Computed values

## a-InGaZnO (In:Ga:Zn = 1:1:2), In atom (bonded to 4 O at 2.04 to 2.13 Å), defect-free, quenched sample 1
r2SCAN with semicore states results
remark: such values missed their lab check, which had only other elements; a learned potential made the glass
C_Q(¹¹⁵In): -301 MHz